{"formula": "ordered Sc0.4In0.2Ga0.4N", "sg": "R-3m, rhombohedral", "xc": "PET-OMat-S (machine-learned potential)", "E_f [eV per atom]": -0.70}
{"formula": "Pb2HfZrO6", "sg": "I4mm", "xc": "r²SCAN", "E_f [eV per atom]": -2.80}
{"formula": "Ag2CuIn3Sn2", "sg": "Pm, monoclinic", "xc": "PET-OMAD-S (machine-learned potential)", "E_f [eV per atom]": 0.03}
{"formula": "TaFePtNi", "sg": "P4mm, tetragonal", "xc": "GGA-PBEsol", "remark": "doubtful: it includes the strain energy of another functional's geometry", "E_f [eV per atom]": -0.21}
{"formula": "ordered Si0.5Ge0.25Sn0.25", "sg": "Pmm2, orthorhombic", "xc": "GGA-PBEsol", "E_f [eV per atom]": 0.10}
{"formula": "ordered Mg0.25Cd0.5Zn0.25S", "sg": "Cm, monoclinic", "xc": "vdW-DF-C09", "E_f [eV per atom]": -0.97}
{"formula": "ordered TaGe0.5Sn0.5", "sg": "P3m1, trigonal", "xc": "WC", "remark": "doubtful: it includes the strain energy of another functional's geometry", "E_f [eV per atom]": 0.61}
{"formula": "ordered Zr0.5Ti0.5Ge0.75Si1.25", "sg": "C2, monoclinic", "xc": "RPBE", "remark": "doubtful: it includes the strain energy of another functional's geometry", "E_f [eV per atom]": -0.45}
{"formula": "ordered Mg0.5Zn0.5O", "sg": "P3m1, trigonal", "xc": "optB88-vdW", "E_f [eV per atom]": -2.45}
{"formula": "Li5MoNAs2", "sg": "P4/mmm, tetragonal", "xc": "MACE-MPA-0 (machine-learned potential)", "E_f [eV per atom]": -0.46}
{"formula": "Pb3HgS4", "sg": "R-3m, rhombohedral", "xc": "GGA-PBEsol", "E_f [eV per atom]": -0.42}
{"formula": "rock-salt NbN", "xc": "r²SCAN", "E_f [eV per atom]": -1.11, "experimental value": "NbN (phase not stated): formation enthalpy -59 kcal/mol (298 K)"}
{"formula": "ordered Zr0.5Hf0.5H", "sg": "Pmm2, orthorhombic", "xc": "PET-OMat-S (machine-learned potential)", "E_f [eV per atom]": -0.42}
{"formula": "Ba2CuWSe6", "sg": "I4/m, tetragonal", "xc": "LAK", "remark": "doubtful: it includes the strain energy of another functional's geometry", "E_f [eV per atom]": -0.90}
{"formula": "LiCuMn2O4", "sg": "P-1, triclinic", "xc": "GGA-PBE", "E_f [eV per atom]": -1.46}
{"formula": "Mn2CoNb2O8", "sg": "C2/c", "xc": "PBE+U", "E_f [eV per atom]": -2.47}
{"formula": "IrNi5Cu2Al8", "sg": "Cmmm, orthorhombic", "xc": "GGA-PBEsol", "E_f [eV per atom]": -0.60}
{"formula": "ordered Ba0.5Sr0.5Hf0.5Ti0.5O3", "sg": "Pmmm, orthorhombic", "xc": "r²SCAN", "remark": "doubtful: it includes the strain energy of another functional's geometry", "E_f [eV per atom]": -3.56}
{"formula": "rock-salt LaTe", "sg": "Fm-3m, cubic", "xc": "PET-OMat-S (machine-learned potential)", "E_f [eV per atom]": -1.60, "experimental value": "formation enthalpy -279.2 kJ/mol, or -1.447 eV/atom (298 K, Knudsen effusion mass spectrometry)"}
{"formula": "ordered MnSe0.5Te0.5", "sg": "P4/mmm, tetragonal", "xc": "GGA-PBE", "remark": "not the ground state; doubtful", "E_f [eV per atom]": -0.15}
{"formula": "AlNbRu2", "sg": "P4/mmm, tetragonal", "xc": "GGA-PBE", "E_f [eV per atom]": -0.58}
{"formula": "Li3AgAuF5", "sg": "Imm2, orthorhombic", "xc": "r²SCAN+SOC", "remark": "doubtful: it includes the strain energy of another functional's geometry", "E_f [eV per atom]": -2.17}
{"formula": "ordered KTa0.5Nb0.5O3", "sg": "P4mm, tetragonal", "xc": "r²SCAN", "E_f [eV per atom]": -2.85}
{"formula": "NiWO4", "sg": "P2/c", "case": "spins ferromagnetic", "xc": "SCAN", "remark": "doubtful: it includes the strain energy of another functional's geometry", "E_f [eV per atom]": -2.03, "experimental value": "NiWO4 (P2/c): formation enthalpy -1128.4 kJ/mol (298 K)"}